Calculated properties

monoclinic TaTi$_{5}$C$_{3}$ (C2/m) / r²SCAN / unscreened Drude ħω_p 3.37 eV / minimum unscreened ħω_p over polarizations 3.11 eV / lowest plasmon energy 16.91 eV / opaque-surface solar absorptance α$_{sol}$ 51 % / fraction of daylight transmitted by a 10-nm-thick film 29 % / spectral width of the hyperbolic regime 0.00 eV